Simulation summary

Calculations on one adsorbed tin atom at a step with a triangular microfacet (B type) on the (0001) surface of ruthenium with transition-state theory on r²SCAN+rVV10 with PBEsol's prefactor (remark: this method missed its lab check on barriers; the program warned about an electronic state; the slab's magnetism may be an artefact) yield a per-path rate constant for interlayer hopping down the step at 25 °C of 780 s⁻¹, a per-path rate constant for interlayer hopping down the step at 100 °C of 52000 s⁻¹, a per-path rate constant for interlayer hopping down the step at 250 °C of 6.3e+06 s⁻¹ and a per-path rate constant for interlayer hopping down the step at 400 °C of 8.9e+07 s⁻¹.

With transition-state theory on PBEsol with r²SCAN+rVV10's prefactor, we obtain for a single Mo atom adsorbed at an A-type, square-microfaceted step of Ag(111) (remark: the same calculation in r2SCAN+rVV10 missed its lab check on barriers; the adatom is metastable, as it's lower once it enters or rearranges the surface) a per-path rate constant for interlayer hopping down the step at 25 °C of 160 s⁻¹, a per-path rate constant for interlayer hopping down the step at 100 °C of 16000 s⁻¹, a per-path rate constant for interlayer hopping down the step at 250 °C of 3e+06 s⁻¹ and a per-path rate constant for interlayer hopping down the step at 400 °C of 5.5e+07 s⁻¹.

Calculations on a single Au atom adsorbed at an A-type, square-microfaceted step of Rh(111) with transition-state theory on PBEsol (remark: the same calculation in r2SCAN+rVV10 missed its lab check on barriers) yield a per-path rate constant for interlayer hopping down the step at 25 °C of 1e+07 s⁻¹, a per-path rate constant for interlayer hopping down the step at 100 °C of 1.1e+08 s⁻¹, a per-path rate constant for interlayer hopping down the step at 250 °C of 1.5e+09 s⁻¹ and a per-path rate constant for interlayer hopping down the step at 400 °C of 6.7e+09 s⁻¹.

With transition-state theory on RPBE with r²SCAN+rVV10's prefactor, we obtain for a single Pd adatom at a close-packed step of Cu(100) (remark: the same calculation in r2SCAN+rVV10 missed its lab check on barriers) a per-path rate constant for interlayer hopping down the step at 25 °C of 6.6e-05 s⁻¹, a per-path rate constant for interlayer hopping down the step at 100 °C of 0.15 s⁻¹, a per-path rate constant for interlayer hopping down the step at 250 °C of 1000 s⁻¹ and a per-path rate constant for interlayer hopping down the step at 400 °C of 130000 s⁻¹.

Calculations on a single Zn adatom at a densely packed step edge of W(110) with transition-state theory on r²SCAN+rVV10 (remark: this method missed its lab check on barriers; the slab's magnetism may be an artefact) yield a per-path rate constant for interlayer hopping down the step at 25 °C of 36000 s⁻¹, a per-path rate constant for interlayer hopping down the step at 100 °C of 1.3e+06 s⁻¹, a per-path rate constant for interlayer hopping down the step at 250 °C of 8.3e+07 s⁻¹ and a per-path rate constant for interlayer hopping down the step at 400 °C of 8.2e+08 s⁻¹.

With transition-state theory on r²SCAN+rVV10 with PBEsol's prefactor, we obtain for a single Zr atom adsorbed at an A-type, square-microfaceted step of Pd(111) (remark: this method missed its lab check on barriers; the adatom is metastable, as it's lower once it enters or rearranges the surface; the program warned about an electronic state; the slab's magnetism may be an artefact) a per-path rate constant for interlayer hopping down the step at 25 °C of 5.9e-12 s⁻¹, a per-path rate constant for interlayer hopping down the step at 100 °C of 3.3e-07 s⁻¹, a per-path rate constant for interlayer hopping down the step at 250 °C of 0.084 s⁻¹ and a per-path rate constant for interlayer hopping down the step at 400 °C of 83 s⁻¹.

With transition-state theory on RPBE with r²SCAN+rVV10's prefactor, we obtain for a single Ta adatom at a densely packed step edge of Pt(100) (remark: the same calculation in r2SCAN+rVV10 missed its lab check on barriers; the adatom is metastable, as it's lower once it enters or rearranges the surface) a per-path rate constant for interlayer hopping down the step at 25 °C of 6.3e-25 s⁻¹, a per-path rate constant for interlayer hopping down the step at 100 °C of 1.5e-17 s⁻¹, a per-path rate constant for interlayer hopping down the step at 250 °C of 3.8e-09 s⁻¹ and a per-path rate constant for interlayer hopping down the step at 400 °C of 0.00017 s⁻¹.

Calculations on one adsorbed antimony atom at a step with a triangular microfacet (B type) on the (0001) surface of titanium with transition-state theory on r²SCAN+rVV10 with PBEsol's prefactor (remark: this method missed its lab check on barriers; the prefactor is assumed, and may be tenfold off) yield a per-path rate constant for interlayer hopping down the step at 25 °C of 1.5e-05 s⁻¹, a per-path rate constant for interlayer hopping down the step at 100 °C of 0.041 s⁻¹, a per-path rate constant for interlayer hopping down the step at 250 °C of 340 s⁻¹ and a per-path rate constant for interlayer hopping down the step at 400 °C of 50000 s⁻¹.

With transition-state theory on r²SCAN+rVV10 with PBEsol's prefactor, we obtain for a single Cu adatom at a close-packed step of V(110) (remark: this method missed its lab check on barriers; the program warned about an electronic state) a per-path rate constant for interlayer hopping down the step at 25 °C of 1.1e-05 s⁻¹, a per-path rate constant for interlayer hopping down the step at 100 °C of 0.034 s⁻¹, a per-path rate constant for interlayer hopping down the step at 250 °C of 310 s⁻¹ and a per-path rate constant for interlayer hopping down the step at 400 °C of 48000 s⁻¹.

With transition-state theory on PBEsol with r²SCAN+rVV10's prefactor, we obtain for one adsorbed gold atom at a step with a triangular microfacet (B type) on the (0001) surface of zinc (remark: the same calculation in r2SCAN+rVV10 missed its lab check on barriers; the adatom is metastable, as it's lower once it enters or rearranges the surface; only a scale, as the barrier is under 3 kT) a per-path rate constant for interlayer hopping down the step at 100 °C of 8e+10 s⁻¹, a per-path rate constant for interlayer hopping down the step at 250 °C of 1.8e+11 s⁻¹ and a per-path rate constant for interlayer hopping down the step at 400 °C of 2.8e+11 s⁻¹.

Calculations on a single Sb atom adsorbed at an A-type, square-microfaceted step of Al(111) with transition-state theory on r²SCAN+rVV10 (remark: this method missed its lab check on barriers) yield a per-path rate constant for interlayer hopping down the step at 25 °C of 4400 s⁻¹, a per-path rate constant for interlayer hopping down the step at 100 °C of 240000 s⁻¹, a per-path rate constant for interlayer hopping down the step at 250 °C of 2.3e+07 s⁻¹ and a per-path rate constant for interlayer hopping down the step at 400 °C of 2.9e+08 s⁻¹.

With transition-state theory on PBEsol with r²SCAN+rVV10's prefactor, we obtain for a single In atom adsorbed at an A-type, square-microfaceted step of Au(111) (remark: the same calculation in r2SCAN+rVV10 missed its lab check on barriers) a per-path rate constant for interlayer hopping down the step at 25 °C of 7.4e+09 s⁻¹ and a per-path rate constant for interlayer hopping down the step at 100 °C of 1.9e+10 s⁻¹.

With transition-state theory on r²SCAN+rVV10 with RPBE's prefactor, we obtain for a single Ti adatom at a close-packed step of fcc Co(100) (remark: this method missed its lab check on barriers) a per-path rate constant for interlayer hopping down the step at 25 °C of 1.7 s⁻¹, a per-path rate constant for interlayer hopping down the step at 100 °C of 480 s⁻¹, a per-path rate constant for interlayer hopping down the step at 250 °C of 300000 s⁻¹ and a per-path rate constant for interlayer hopping down the step at 400 °C of 1.1e+07 s⁻¹.

Calculations on a single Sn adatom at an A step (with a square microfacet) of Os(0001) with transition-state theory on PBEsol with r²SCAN+rVV10's prefactor (remark: the same calculation in r2SCAN+rVV10 missed its lab check on barriers; only a scale, as the barrier is under 3 kT) yield a per-path rate constant for interlayer hopping down the step at 100 °C of 8.2e+10 s⁻¹, a per-path rate constant for interlayer hopping down the step at 250 °C of 1.7e+11 s⁻¹ and a per-path rate constant for interlayer hopping down the step at 400 °C of 2.6e+11 s⁻¹.

Calculations on a single Pt adatom at a densely packed step edge of Ta(110) with transition-state theory on r²SCAN+rVV10 with PBEsol's prefactor (remark: this method missed its lab check on barriers; the program warned about an electronic state; the slab's magnetism may be an artefact) yield a per-path rate constant for interlayer hopping down the step at 25 °C of 7.6e-09 s⁻¹, a per-path rate constant for interlayer hopping down the step at 100 °C of 8.7e-05 s⁻¹, a per-path rate constant for interlayer hopping down the step at 250 °C of 3.7 s⁻¹ and a per-path rate constant for interlayer hopping down the step at 400 °C of 1300 s⁻¹.

Calculations on a single Ru adatom at an A step (with a square microfacet) of Hf(0001) with transition-state theory on r²SCAN+rVV10 with PBEsol's prefactor (remark: this method missed its lab check on barriers; the slab's magnetism may be an artefact; the prefactor is assumed, and may be tenfold off) yield a per-path rate constant for interlayer hopping down the step at 25 °C of 390 s⁻¹, a per-path rate constant for interlayer hopping down the step at 100 °C of 38000 s⁻¹, a per-path rate constant for interlayer hopping down the step at 250 °C of 7.1e+06 s⁻¹ and a per-path rate constant for interlayer hopping down the step at 400 °C of 1.3e+08 s⁻¹.